Calculated properties

a-InGaZnO4 (cooling rate 270 K/ps), Zn atom (bonded to 4 O; 2.63 Å from the defect) at an O vacancy with one H 3.6 Å away (charge -1; as H on metal; the missing O was bonded to 2 In and 1 Ga; the metals nearest to the vacant site are Zn at 1.5 Å, In at 1.9 Å, Zn at 2.1 Å, Zn at 2.6 Å and Ga at 3.0 Å) by LAK on r²SCAN geometries (remark: such values missed their lab check; a learned potential made the glass; metals trap two of the electrons, and in HSE06 such forms are almost never as stable as charge +1; includes a lasting rearrangement of the glass) -> ⁶⁷Zn quadrupolar coupling constant C_Q 36.2 MHz
amorphous InGaZnO_x (In/Ga/Zn molar ratio 4/1/1), O atom (bonded to 2 In, 1 Ga and 1 Zn at 1.94 to 2.30 Å), quenched sample no. 7, free of defects by r²SCAN with semicore states (remark: such values missed their lab check; a learned potential made the glass) -> C_Q(¹⁷O) 2.92 MHz
amorphous InGaZnO_x (In/Ga/Zn molar ratio 5/1/6), O atom (bonded to 2 In and 2 Zn; 3.45 Å from the defect) at interstitial H (charge +1; as a hydroxyl; nearest metals Zn at 2.4 Å, Zn at 2.4 Å, In at 2.6 Å, Ga at 2.7 Å and In at 2.9 Å) by DFT-r2SCAN (remark: not checked against measurements; a learned potential made the glass; without the cell's charged background, about 0.2 eV higher per unit of positive charge; with the core hole its sign may differ) -> ΔEB(O 1s, initial state) with respect to the pristine-film O average -0.06 eV, change in the atom's initial-state O 1s binding energy on introducing the defect 0.05 eV
In-Zn-O in the amorphous phase (In:Zn at. ratio 1:5), O atom (bonded to 4 Zn; 2.82 Å from the defect) at interstitial H (charge -1; as H on metal; nearest metals Zn at 1.7 Å, Zn at 1.7 Å, Zn at 2.6 Å, In at 2.6 Å and In at 3.3 Å) by DFT-r2SCAN (remark: such values missed their lab check; a learned potential made the glass; usually not the lowest form at this charge) -> C_Q(¹⁷O) -1.66 MHz, quadrupolar asymmetry parameter ηQ 0.45